{"compound": "FeO4Sb", "space_group": "Cmmm, orthorhombic", "method": "r²SCAN+U, with HSE06's ε∞", "static relative permittivity": 14.8}
{"compound": "BaZrO3", "space_group": "Pm-3m", "method": "r²SCANh", "static relative permittivity": 48.8, "observed": "BaZrO3 (cubic perovskite, Pm-3m): static permittivity = 43"}
{"compound": "CaF2SiZr", "space_group": "P3m1, trigonal", "method": "DFT-r2SCAN", "static relative permittivity": 31.2}
{"compound": "Fe2O6W", "space_group": "P42/mnm, tetragonal", "method": "r²SCAN+U, with HSE06's ε∞", "static relative permittivity": 44.1}